DFT results

With RPA@PBEsol, we obtain for Co3Ga (Fm-3m, no. 225) (remark: doubtful: it includes the strain energy of another functional's geometry) a formation energy per atom of -0.1 eV per atom.
Calculations on Sr2Au6Pb (Fm-3m) with MS1 yield a formation energy per atom of -0.5 eV per atom.
With PBEsol, we obtain for TiMoNi4Ag2 (P-4m2, no. 115) a formation energy per atom of 0.2 eV per atom.
Calculations on Ag2CdCl4 (C2/m, no. 12) with PBEsol yield a formation energy per atom of -0.7 eV per atom.
Calculations on Y5Ga3 (P63/mcm) with r2SCAN+rVV10 (remark: doubtful: it includes the strain energy of another functional's geometry) yield a formation energy per atom of -0.6 eV per atom.
Calculations on Ru2CoSn (F-43m, no. 216) with r2SCAN (remark: doubtful) yield a formation energy per atom of 0.1 eV per atom.
Calculations on Ta3Mo5 (Imm2) with OFR2 (remark: doubtful: it includes the strain energy of another functional's geometry) yield a formation energy per atom of -0.1 eV per atom.
With PBEsol, we obtain for Mg2Zn2S3Te (Pmmm, no. 47) a formation energy per atom of -0.8 eV per atom.
With SevenNet-l3i5 (machine-learned potential), we obtain for Pd4S (P-421c) a formation energy per atom of -0.2 eV per atom. Experimentally, Pd4S (P-421c) has a formation enthalpy of -67 kJ/mol, or -0.139 eV/atom (298 K).
With rMS-RPBEl, we obtain for Ag2SnSbSe4 (P2/m) (remark: doubtful: it includes the strain energy of another functional's geometry) a formation energy per atom of -0.1 eV per atom.
Calculations on Ce2HfN2S2 (I4/mmm) with HSE06 (remark: doubtful: it includes the strain energy of another functional's geometry) yield a formation energy per atom of -2.2 eV per atom.
With SCAN+rVV10, we obtain for LaAlPAs (Cm, no. 8) a formation energy per atom of -1.0 eV per atom.
With PBEsol, we obtain for CsRbCdFeH6 (P3m1) a formation energy per atom of -0.2 eV per atom.
With PET-OMAD-S+D3(BJ) (machine-learned potential), we obtain for Be3ZnTe3S (Ima2, no. 46) a formation energy per atom of -0.4 eV per atom.
With N12, we obtain for Ag2SbAsSe4 (Imma, no. 74) a formation energy per atom of -0.1 eV per atom.
Calculations on Sr2NCl (Fd-3m) with vdW-DF-cx (remark: doubtful: it includes the strain energy of another functional's geometry) yield a formation energy per atom of -1.8 eV per atom.
With PET-MAD-S 1.6 (machine-learned potential), we obtain for MoRu8 (I4/mmm) a formation energy per atom of 0.1 eV per atom.
Calculations on Hf3Zr2MnGaSb2 (Amm2) (spins ferromagnetic) with LDA (remark: doubtful: it includes the strain energy of another functional's geometry) yield a formation energy per atom of -0.3 eV per atom.
Calculations on Pt5AgSi (P4/mmm, no. 123) with optB88-vdW yield a formation energy per atom of -0.2 eV per atom.
With r2SCAN, we obtain for Mn2Fe5Pt3 (P2/m, no. 10) (remark: doubtful: it includes the strain energy of another functional's geometry) a formation energy per atom of -0.1 eV per atom.
With r2SCAN+D3(BJ), we obtain for NbOBrI2 (C2/m) a formation energy per atom of -1.5 eV per atom.
With r2SCAN, we obtain for Au2AlInS4 (P2221, no. 17) (remark: doubtful: it includes the strain energy of another functional's geometry) a formation energy per atom of -0.6 eV per atom.
Calculations on Cd2Pb3O8 (C2/m) with HSE06 (remark: doubtful: it includes the strain energy of another functional's geometry) yield a formation energy per atom of -0.9 eV per atom.
With PET-MAD-S 1.6 (machine-learned potential), we obtain for In2Cu2BiSb (P-4m2, no. 115) a formation energy per atom of 0.0 eV per atom.